Compound; System; Method; Remark; Result
silylation channel of the gas-phase ReF6 + SiH4 reaction leading to Re(SiH3)F5 + HF; -; PW6B95-D3(BJ)//ωB97X-D3(BJ); "not checked against measurements; strong spin-orbit coupling is left out"; reaction enthalpy at 298 K 45.9 kJ/mol
gas-phase reaction SeH(NHMe) → Se + MeNH2; -; ωB97M-V//PBE0-D3(BJ); not checked against measurements; "reaction enthalpy at 298 K 113.8 kJ/mol; Gibbs energy of reaction at 298 K and 1 bar 78 kJ/mol; Gibbs energy of reaction at 500 K and 1 bar 54 kJ/mol; Gibbs energy of reaction at 700 K and 1 bar 31 kJ/mol"
the gas-phase ligand exchange MoO2F2 + Si2H6 → MoH(O)2F + SiH3SiH2F; -; r2SCAN-D4//ωB97X-D3(BJ); not checked against measurements; reaction enthalpy at 298 K 23.7 kJ/mol
gas-phase reaction WOI2 → WOI + I; -; r2SCAN+rVV10//PBE0-D3(BJ); not checked against measurements; reaction enthalpy at 298 K 324.8 kJ/mol
the gas-phase reaction Sn(OEt)2 → Sn(OH)(OEt) + C2H4; -; ωB97M-V//PBE0-D3(BJ); not checked against measurements; "reaction enthalpy at 298 K 53.1 kJ/mol; Gibbs energy of reaction at 298 K and 1 bar 5 kJ/mol; Gibbs energy of reaction at 500 K and 1 bar -29 kJ/mol; Gibbs energy of reaction at 700 K and 1 bar -64 kJ/mol"
gas-phase reaction MoF4 → MoF3 + F; -; ωB97M-V//PBE0-D3(BJ); -; reaction enthalpy at 298 K 435.5 kJ/mol
insertion channel of the gas-phase SiCl2 + ZnCl2 reaction leading to Zn(SiCl3)Cl; -; ωB97M-V//ωB97X-D3(BJ); -; "reaction enthalpy at 298 K -135.8 kJ/mol; Gibbs energy of reaction at 100 °C and 1 bar -76.8 kJ/mol; Gibbs energy of reaction at 200 °C and 1 bar -60.4 kJ/mol; Gibbs energy of reaction at 300 °C and 1 bar -44.1 kJ/mol; Gibbs energy of reaction at 400 °C and 1 bar -27.7 kJ/mol"
the gas-phase reaction P(OMe)3 + H2O → P(OH)(OMe)2 + MeOH; -; CCSD(T)//PBE0-D3(BJ); not checked against measurements; reaction enthalpy at 298 K 9.3 kJ/mol
abstraction reaction BBr3 + H → BBr2 + HBr in the gas phase; -; ωB97M-V//ωB97X-D3(BJ); -; "reaction enthalpy at 298 K 57.4 kJ/mol; Gibbs energy of reaction at 100 °C and 1 bar 37.4 kJ/mol; Gibbs energy of reaction at 200 °C and 1 bar 32.3 kJ/mol; Gibbs energy of reaction at 300 °C and 1 bar 27.5 kJ/mol; Gibbs energy of reaction at 400 °C and 1 bar 22.9 kJ/mol"
gas-phase reaction SiI3CH2CHCH2 → CH2CHCH2 + SiI3; -; r2SCAN-D4//PBE0-D3(BJ); not checked against measurements; reaction enthalpy at 298 K 245.0 kJ/mol
gas-phase reaction CH3CHCHCCH → CH2CHCHCCH + H; -; ωB97M(2)//PBE0-D3(BJ); -; reaction enthalpy at 298 K 352.5 kJ/mol
gas-phase reaction ZnMe(iBu) → ZnHMe + Me2C=CH2; -; CCSD(T)//PBE0-D3(BJ); not checked against measurements; reaction enthalpy at 298 K 97.4 kJ/mol
the gas-phase oxidative addition RhCp + CH3OH → RhH(CH3O)Cp; -; PBE0-D3(BJ)//ωB97X-D3(BJ); the same calculation in ωB97M-V missed its lab check on transition metals' reaction enthalpies; reaction enthalpy at 298 K -108.0 kJ/mol
gas-phase reaction SiH3OH → SiH2OH + H; -; r2SCAN-D4//PBE0-D3(BJ); not checked against measurements; reaction enthalpy at 298 K 367.7 kJ/mol
gas-phase reaction WBr6 + SiH4 → WHBr5 + SiH3Br; -; ωB97M(2)//PBE0-D3(BJ); not checked against measurements; reaction enthalpy at 298 K -18.2 kJ/mol
gas-phase reaction Al(N(CH3)2)2(iPr-amd) → Al(N(CH3)2)(iPr-amd) + N(CH3)2; iPr-amd: N,N'-diisopropylacetamidinate; optB88-vdW//PBE0-D3(BJ); not checked against measurements; reaction enthalpy at 298 K 374.5 kJ/mol
gas-phase reaction SiCl3OCH(CH2N(CH3)2)(CH3) → CH3N(CH2)CH3 + SiCl3OCHCH3; -; optB88-vdW//PBE0-D3(BJ); not checked against measurements; reaction enthalpy at 298 K 314.5 kJ/mol
gas-phase oxidative insertion of Ir(Me-amd)(CO) into SiH4 to form IrH(Me-amd)(SiH3)(CO); Me-amd: N,N'-dimethylacetamidinate; r2SCAN-D4//ωB97X-D3(BJ); the same calculation in ωB97M-V missed its lab check on transition metals' reaction enthalpies; reaction enthalpy at 298 K -244.5 kJ/mol
the gas-phase reaction MoCpEt(CO)3 + NH3 → MoEt(NH2)(CO)3 + CpH; -; PBE0-D3(BJ); not checked against measurements; "reaction enthalpy at 298 K 181.4 kJ/mol; reaction entropy at 298 K and 1 bar 38 J/(mol K)"
abstraction reaction Zn(CH3)2 + CH3 → Zn(CH2)(CH3) + CH4 in the gas phase; -; CCSD(T)//ωB97X-D3(BJ); -; reaction enthalpy at 298 K -17.0 kJ/mol
gas-phase reaction MoO2Cl2 + H2O2 → MoO2(OOH)Cl + HCl; -; r2SCAN-D4//ωB97X-D3(BJ); the same calculation in ωB97M-V missed its lab check on transition metals' reaction enthalpies; reaction enthalpy at 298 K 4.0 kJ/mol
the gas-phase reaction AlH2(NiPr2) → AlH2(NHiPr) + propene; -; PBE0-D3(BJ); not checked against measurements; "reaction enthalpy at 298 K 68.5 kJ/mol; reaction entropy at 298 K and 1 bar 190 J/(mol K)"
the gas-phase ligand exchange AlF3 + AlI3 → AlF2I + AlFI2; -; PW6B95-D3(BJ)//ωB97X-D3(BJ); not checked against measurements; reaction enthalpy at 298 K 4.7 kJ/mol
the gas-phase reaction Al(N(CH3)2)Br2 → AlBr2 + N(CH3)2; -; r2SCAN+rVV10//PBE0-D3(BJ); not checked against measurements; reaction enthalpy at 298 K 353.8 kJ/mol
the gas-phase oxidative addition IrCl(CO)2 + SiH2Cl2 → Ir(SiH2Cl)Cl2(CO)2; -; ωB97M-V//ωB97X-D3(BJ); this method missed its lab check on transition metals' reaction enthalpies; "reaction enthalpy at 298 K -82.1 kJ/mol; Gibbs energy of reaction at 100 °C and 1 bar -15.7 kJ/mol; Gibbs energy of reaction at 200 °C and 1 bar 2.6 kJ/mol; Gibbs energy of reaction at 300 °C and 1 bar 20.9 kJ/mol; Gibbs energy of reaction at 400 °C and 1 bar 39.0 kJ/mol"
gas-phase reaction Ta(OMe)5 → TaH(OMe)4 + HCHO; -; CCSD(T)//PBE0-D3(BJ); not checked against measurements; reaction enthalpy at 298 K 217.3 kJ/mol
gas-phase reaction SiH3I → SiH2 + HI; -; RPBE//PBE0-D3(BJ); not checked against measurements; reaction enthalpy at 298 K 283.5 kJ/mol
the gas-phase reaction Al(C2H5)2F → AlH(C2H5)F + C2H4; -; r2SCAN-D4//PBE0-D3(BJ); the same calculation in ωB97M-V missed its lab check; reaction enthalpy at 298 K 130.4 kJ/mol
gas-phase ligand-exchange reaction ScBr3 + Al(CH3)3 → Sc(CH3)Br2 + Al(CH3)2Br; -; PBE0-D3(BJ)//ωB97X-D3(BJ); not checked against measurements; reaction enthalpy at 298 K 44.4 kJ/mol
gas-phase reaction NbI5 + HCl → NbClI4 + HI; -; ωB97M-V//ωB97X-D3(BJ); this method missed its lab check on transition metals' reaction enthalpies; "reaction enthalpy at 298 K -14.1 kJ/mol; Gibbs energy of reaction at 100 °C and 1 bar -17.8 kJ/mol; Gibbs energy of reaction at 200 °C and 1 bar -19.2 kJ/mol; Gibbs energy of reaction at 300 °C and 1 bar -20.7 kJ/mol; Gibbs energy of reaction at 400 °C and 1 bar -22.2 kJ/mol"
gas-phase reaction Ru(tmm)(CO)2 + Si(OH)3(Si(OH)3) → Ru(Si(OH)3)2(tmm)(CO)2; "second reactant: a molecular model of an oxygen vacancy, which is an Si-Si bond; surface modeled: silica; tmm: trimethylenemethane"; r2SCAN-D4//ωB97X-D3(BJ); not checked against measurements; reaction enthalpy at 298 K -172.2 kJ/mol
gas-phase reaction GaEt3 + HF → GaEt2F + C2H6; -; PBE0-D3(BJ); -; "reaction enthalpy at 298 K -123.8 kJ/mol; reaction entropy at 298 K and 1 bar 19 J/(mol K)"